First-principles data

| compound | system | functional | remark | dispersion component of the adsorption energy from the nonlocal correlation functional [eV] |
|---|---|---|---|---|
| trisilylamine adsorbed on clean Pd(111) | coverage 0.95 per nm², reacted: split into Si3NH6 (on Pd) and 3 × H (on Pd), 3 Si-H bonds opened | r²SCAN+rVV10 | - | -0.87 |
| Hf(NMe2)4 adsorbed on bare IrO2(110) | coverage 0.83 per nm², reacted: split into HfC8H23N4 (on Ir and O) and H (on Ir), 1 C-H bond opened | r²SCAN+rVV10 | the thin slab distorts | -1.44 |